Calculated properties

Gd2UHfO8 (R-3m) by r²SCAN => cell volume per atom 12.5 Å³/atom
Bi2RuO5 (P21/c, No. 14) by r²SCAN => shear modulus 32 GPa, E-modulus 83 GPa
MnTaTe2 (P3m1, No. 156), double counting: fixed, bands: r2scan, kelvin: 600 by r2SCAN+DMFT at 600 K with a fixed double counting => magnetic-ion character at the poorer band edge in DMFT, set to 0 if gapless or if a wide band determines the gap 0.00 %
RbInGeCl6 (Pc, No. 7) by r²SCAN => magnetization M 0.00 Bohr magnetons per atom
Ti4O5 (I4/m) by r2SCAN+U => stabilization energy of the best altermagnetic state over the best non-altermagnetic state -166.8 meV per magnetic atom
Tl2BaGeTe4 (P-421c, No. 114) by r²SCAN => K0 21 GPa
Ba2Fe2O5 (Ama2, No. 40) by HSE06 => theoretical energy band gap 3.02 eV
Sn2Sb2Se5(0001) slab (P-3m1, No. 164) by r2SCAN+rVV10 => surface formation energy 0.16 J m⁻²